* AlInSb2 in Pna21: r²SCAN+rVV10 ρ 5.04 g/cc, ΔE vs. competing phases 7 meV atom⁻¹, crystal binding energy relative to isolated atoms 3.21 eV atom⁻¹
* epsilon-Fe2N-type V2C: DFT (r2SCAN) ρ 5.84 g/cc, ΔE vs. competing phases 14 meV atom⁻¹, crystal binding energy relative to isolated atoms 6.21 eV atom⁻¹, density of states at the Fermi level 0.43 per eV per atom [measured: V2C (phase not stated): density 5.665 g/cm³ (X-ray)]
* BaSrO2 in R-3m: DFT (r2SCAN) ρ 5.57 g/cc, ΔE vs. competing phases 23 meV atom⁻¹, crystal binding energy relative to isolated atoms 5.22 eV atom⁻¹
* Bi3YO6 in Im-3m: DFT (r2SCAN) ρ 8.12 g/cc, ΔE vs. competing phases 114 meV atom⁻¹, crystal binding energy relative to isolated atoms 4.64 eV atom⁻¹
* Ti2GaC MAX phase in P63/mmc: DFT (r2SCAN) ρ 5.41 g/cc, ΔE vs. competing phases -18 meV atom⁻¹, crystal binding energy relative to isolated atoms 5.80 eV atom⁻¹, density of states at the Fermi level 0.31 per eV per atom
* RbCsTe2 in Pmc21: r²SCAN+rVV10 ρ 4.74 g/cc, ΔE vs. competing phases 9 meV atom⁻¹, crystal binding energy relative to isolated atoms 2.71 eV atom⁻¹
* Pd3Rb2S4 in Fmmm: DFT (r2SCAN) ρ 4.56 g/cc, ΔE vs. competing phases -67 meV atom⁻¹, crystal binding energy relative to isolated atoms 3.71 eV atom⁻¹
* SnBe7Cu16SrSi7Te32 in Cmm2: HSEsol ρ 5.71 g/cc, ΔE vs. competing phases 36 meV atom⁻¹
* Bi2Ca6S3 in C2/m: r²SCAN+rVV10 ρ 3.80 g/cc, ΔE vs. competing phases 176 meV atom⁻¹, crystal binding energy relative to isolated atoms 4.17 eV atom⁻¹, density of states at the Fermi level 0.05 per eV per atom
* Sn2Ni10CsTe4 in P4/mmm: r²SCAN+rVV10 ρ 7.04 g/cc, ΔE vs. competing phases 8 meV atom⁻¹, crystal binding energy relative to isolated atoms 4.23 eV atom⁻¹, density of states at the Fermi level 0.52 per eV per atom
* SnGeTe2 in R3m: DFT (r2SCAN) ρ 6.08 g/cc, ΔE vs. competing phases 32 meV atom⁻¹, crystal binding energy relative to isolated atoms 3.04 eV atom⁻¹
* PaYO4 in R-3m: DFT (r2SCAN) ρ 8.17 g/cc, ΔE vs. competing phases 6 meV atom⁻¹, crystal binding energy relative to isolated atoms 7.63 eV atom⁻¹
* RaLaSiO2N2H in Pnma: r²SCAN+rVV10 ρ 6.91 g/cc, ΔE vs. competing phases 49 meV atom⁻¹, crystal binding energy relative to isolated atoms 5.65 eV atom⁻¹
* Sn8HfY3 in P-1: DFT (r2SCAN) ρ 7.63 g/cc, ΔE vs. competing phases 15 meV atom⁻¹, crystal binding energy relative to isolated atoms 4.26 eV atom⁻¹, density of states at the Fermi level 0.37 per eV per atom
* Ga5SbAs4 in I-4: r²SCAN+rVV10 ρ 5.42 g/cc, crystal binding energy relative to isolated atoms 3.40 eV atom⁻¹
* Zn3GeAs2S2 in P-4m2: DFT (r2SCAN) ρ 4.76 g/cc, ΔE vs. competing phases 30 meV atom⁻¹, crystal binding energy relative to isolated atoms 3.05 eV atom⁻¹
* Ni15Mn2La2 in R-3m: DFT (r2SCAN) ρ 8.47 g/cc, ΔE vs. competing phases 45 meV atom⁻¹, crystal binding energy relative to isolated atoms 4.61 eV atom⁻¹, density of states at the Fermi level 0.77 per eV per atom
* CuZn2AlSe4 in I-42m: r²SCAN+rVV10 ρ 5.09 g/cc, ΔE vs. competing phases -1 meV atom⁻¹, crystal binding energy relative to isolated atoms 3.53 eV atom⁻¹
* SnIn26MoP26 in F-43m: r²SCANh ρ 4.75 g/cc, ΔE vs. competing phases 127 meV atom⁻¹
* Ir2CdSe4 in Fd-3m: r²SCAN+rVV10 ρ 8.86 g/cc, ΔE vs. competing phases 23 meV atom⁻¹, crystal binding energy relative to isolated atoms 4.35 eV atom⁻¹
* Y5Zr2N6F2 in R-3m: r²SCAN+rVV10 ρ 6.12 g/cc, crystal binding energy relative to isolated atoms 6.70 eV atom⁻¹, density of states at the Fermi level 0.211 per eV per atom
* Ni6ZnO8 in Fm-3m: DFT (r2SCAN) ρ 5.30 g/cc, ΔE vs. competing phases 158 meV atom⁻¹, crystal binding energy relative to isolated atoms 4.54 eV atom⁻¹, density of states at the Fermi level 0.64 per eV per atom
* Ti2HfBa3N6 in P4/nmm: DFT (r2SCAN) ρ 6.41 g/cc, ΔE vs. competing phases 8 meV atom⁻¹, crystal binding energy relative to isolated atoms 5.75 eV atom⁻¹
* Ni5Ge4Si in P21/c: DFT (r2SCAN) ρ 7.81 g/cc, ΔE vs. competing phases 19 meV atom⁻¹, crystal binding energy relative to isolated atoms 4.64 eV atom⁻¹, density of states at the Fermi level 0.28 per eV per atom
* SnFe6Sb in P-6m2: DFT (r2SCAN) ρ 8.40 g/cc, crystal binding energy relative to isolated atoms 4.15 eV atom⁻¹, density of states at the Fermi level 0.595 per eV per atom
* VReO6 in P1, no spin: r²SCAN+U ρ 5.59 g/cc
* Al2CuAgTe4 in I-4: DFT (r2SCAN) ρ 5.27 g/cc, ΔE vs. competing phases 7 meV atom⁻¹, crystal binding energy relative to isolated atoms 3.30 eV atom⁻¹
* AlMn4N5 in R-3m: DFT (r2SCAN) ρ 5.82 g/cc, ΔE vs. competing phases 79 meV atom⁻¹, crystal binding energy relative to isolated atoms 4.76 eV atom⁻¹, density of states at the Fermi level 0.29 per eV per atom
* Mg2TiO4 in P4122: DFT (r2SCAN) ρ 3.55 g/cc, ΔE vs. competing phases 5 meV atom⁻¹, crystal binding energy relative to isolated atoms 5.94 eV atom⁻¹ [measured: density 3.52 g/cm³ (tetragonal)]
* AlHfTaN4 in P21/c: DFT (r2SCAN) ρ 10.13 g/cc, ΔE vs. competing phases 106 meV atom⁻¹, crystal binding energy relative to isolated atoms 6.76 eV atom⁻¹, density of states at the Fermi level 0.01 per eV per atom
* PbTlTa2Hf4B8 in Imm2: DFT (r2SCAN) ρ 12.22 g/cc, crystal binding energy relative to isolated atoms 6.76 eV atom⁻¹, density of states at the Fermi level 0.223 per eV per atom
* SnTa2ZrN in P4/nmm: DFT (r2SCAN) ρ 11.64 g/cc, ΔE vs. competing phases 153 meV atom⁻¹, crystal binding energy relative to isolated atoms 6.60 eV atom⁻¹, density of states at the Fermi level 0.35 per eV per atom